First-principles data

The reaction O-H* + MoOCl4 → O-MoCl4(OH)* on amorphous SiO2 with 4.1 OH/nm² (1.45 nm² supercell, gas pressure 10 Pa) was studied in transition-state theory on rev-vdW-DF2//r2SCAN+rVV10 (remark: this method missed its lab check on sticking probabilities; one patch of a glass that a learned potential made; the slab has a lower form; with estimated vibrations), where its log10(k/s⁻¹) from the adsorbed state at 250 °C equals 6.6.
The reaction [C3H4F3S]* + MoO2Cl2 → Cl* + [C3H4F3S]MoO2Cl at a full inhibitor layer of CF3C2H4SH (bound by CF3C2H4SH + NH2* → C3H4SF3* + NH3; 3.4 per nm²), less one molecule per cell, on a-Si3N4 with an areal density of 4.3 per nm² for NH2 and 4.3 per nm² for NH (1.16 nm² supercell, gas pressure 10 Pa) was studied in transition-state theory on HSE06-D3(BJ)//r2SCAN+rVV10 (remark: not checked against measurements; a higher saddle may lie on the way; a lower path may exist; an unconfirmed saddle; its edge-sharing tetrahedra may be unusually reactive; one patch of a glass that a learned potential made; the reference layer relaxed to a lower form; the slab has a lower form; with estimated vibrations), where its log10(k/s⁻¹) from the adsorbed state at 400 °C equals 2.0.
The reaction O-H* + HfCp(NMe2)3 → O-Hf(C5H5)(NMe2)2* + HNMe2 (HfCp(NMe2)3 = (cyclopentadienyl)tris(dimethylamido)hafnium) at a full inhibitor layer of hexafluoroacetylacetone (enol) (bound by Hhfac + OH* → C5HO2F6* + H2O; 2.5 per nm²) on amorphous HfO2 with 6.7 OH/nm² (1.19 nm² supercell, gas pressure 10 Pa) was studied in transition-state theory on optB88-vdW//r2SCAN+rVV10 (remark: not checked against measurements; from a constrained structure, not a true saddle; one patch of a glass that a learned potential made; with estimated vibrations), where its log10(k/s⁻¹) from the adsorbed state at 250 °C equals -37.8.